Calculated properties

| compound | symmetry | theory | remark | B0 [GPa] |
|---|---|---|---|---|
| MnCoF6 | R-3, rhombohedral | MACE-MPA-0 (machine-learned potential) | not the ground state | 37 |
| Al4Si3GeO14 | R-3m, rhombohedral | rigid-ion Morse (force field) | - | 244 |